Calculated properties

Crystal & Symmetry & Case & Method & Remark & Result \\
\hline
TiZnTe4(100) slab & P2/m, No. 10 & film 5.9 angstroms in thickness & PBEsol & - & computed band gap 0.00 eV \\
IrAl & R$\bar{3}$m, rhombohedral & - & PBEsol & doubtful & DOS within ~0.4 eV of E$_{F}$ 0.269 states/eV per atom \\
beta-Si$_{3}$N$_{4}$ & - & substitutional S impurity at the N site (site 2 of 2), 1 in 16 & PBEsol & - & substitution energy 5.19 eV \\
ScInAl$_{2}$N$_{4}$ (11$\bar{2}$0) surface & R$\bar{3}$m, rhombohedral & 7.7 Å film & LAK & - & work function Φ 4.39 eV \\
WC-type MoP (11$\bar{2}$0) surface & - & 8.0 Å film & PBEsol & - & DOS within ~0.2 eV of E$_{F}$ 0.920 states/eV per atom \\
Ga$_{3}$Al$_{2}$InN$_{6}$ & P31m, trigonal & - & SevenNet-0+D3(BJ) (machine-learned potential) & - & G$_{Hill}$ 89.94 GPa; Young's modulus (Voigt–Reuss–Hill average) 231.9 GPa; highest zone-center phonon frequency of the computed cell 730.5 1/cm; alloy formation enthalpy from the P3m1 parent compounds GaAlN$_{2}$ and GaInN$_{2}$ -19.62 meV per atom; ν$_{VRH}$ 0.289; empirically estimated Vickers hardness 13.58 GPa \\
Cs$_{2}$Ag$_{4}$Cl$_{4}$IBr & Pm, monoclinic & - & PBEsol & - & cell parameter a 7.740 Å; lattice parameter b 5.754 Å; length of lattice vector c 8.818 Å; mass density 4.662 g/cc; mean distance to the closest neighbouring atom 2.742 Å; β angle of the conventional unit cell 108.4 degrees \\
Al$_{2}$SeS & R3m, rhombohedral & - & PBEsol+D3 & - & average volume per atom 22.5 Å^3/atom \\
SnReS$_{4}$ & P$\bar{6}$m2, hexagonal & neutral vacancy on the S sublattice (next to 3 Sn), 24-atom cell, from the pure elements & PBE+rVV10L & doubtful: it includes the strain energy of another functional's geometry & formation enthalpy 1.05 eV \\
Al$_{2}$PAs & Pmn2$_{1}$, orthorhombic & - & PBEsol & - & computed band gap 1.24 eV \\
t-ZrO$_{2}$ (100) surface & - & 9.1 Å film & PBE & - & VBM depth below vacuum 5.06 eV \\
C2/c FeSiO$_{3}$ clinopyroxene (001) surface & - & 7.5 Å film & PBE & - & surface energy 1.26 J/m^2 \\